Simulation summary

Within DFT-r2SCAN, interstitial O at the asymmetric 52.2° grain boundary (3 -4 0)/(2 -11 10) (Σ75) in fcc Ir (site ranked 120 of 132 from the most stable by a learned potential, 0.9 solute atoms per nm²) (remark: not checked against measurements) is found to have a segregation energy E_seg, referenced to the lowest-energy site in bulk Ir (negative means segregation is favorable) of 0.31 eV.
Re migration along the Ti-terminated Ir(111)/TiN(111) coincidence interface (16:13 heterointerface supercell, azimuthal angle 13.9°, misfit strain of 0.8% and 0.8% accommodated in TiN) was studied in RPBE (remark: the same calculation in r2SCAN missed its lab check; an idealized interface; metastable, as the host can rebuild around the defect; not relaxed in its magnetic state), where its segregation energy referenced to the solute's lowest-energy site in bulk Ir (negative values favor segregation) equals 0.16 eV.